Calculated properties

Compound & Space group & Functional & Result \\
\hline
ZrTaSn₂S₈ & C2/m & PBEsol & near-Fermi-level density of states (DOS, window half-width ≈ 0.4 eV) 0.263 states/eV per atom; polycrystalline shear modulus in the Voigt-Reuss-Hill approximation 22.48 GPa; Hill-averaged Young's modulus 56.07 GPa; ν_VRH 0.247; speed of sound (longitudinal, polycrystalline) 3.807 km/s; transverse sound velocity vt of the polycrystalline aggregate 2.206 km/s \\
Ba2LaPt3Sn3 & R32 & WC & near-Fermi-level density of states (DOS, window half-width ≈ 0.4 eV) 0.720 states/eV per atom \\